DFT results

According to r2SCAN, TiFe<sub>2</sub>Co<sub>5</sub> (space group No. 123) has a site magnetic moment (max.) of 3.06 μ_B, a magnetization of 1.74 T, an absolute DOS spin polarization at E<sub>F</sub> of 59 % and an energetic preference for ferromagnetism over the lowest-lying alternative ordering of 162 meV per magnetic atom.

According to r2SCAN, SrNi4 (space group R-3m) has an atomic volume of 20.0 Å^3/atom.

At the r2SCAN+U level, BaSrMn<sub>2</sub>O<sub>6</sub> (space group No. 225) shows a site magnetic moment (max.) of 2.55 μ_B, a magnetization of 0.00 T and an energetic preference for ferromagnetism over the lowest-lying alternative ordering of -54 meV per magnetic atom.

At the r2SCAN level, BeMnAl<sub>2</sub>O<sub>6</sub> (space group No. 2) shows a formation enthalpy of -2.81 eV/atom.